Crystal; System; Functional; Remark; Fermi-referenced Ir 4f7/2 XPS binding energy calibrated to a single measured peak [eV]; Ir 4f7/2 BE shift from the substrate signal [eV]
bare Ir(111) slab; "surface Ir atom (bonded to 9 Ir, and to Mo of the adsorbate; 0.2 Å above the adsorbate-free surface's top heavy atom) beside the adsorbed product of the step MoF6 → MoF5* + F*, coverage 0.98 per nm²"; PBEsol ΔSCF on r2SCAN+rVV10 geometries; "its lab check passed, but had no case like this; the product may have lower forms"; 60.88; 0.07